Cu2MgO3 in Pmmn; r2SCAN+U; formation enthalpy: -1.54 eV/atom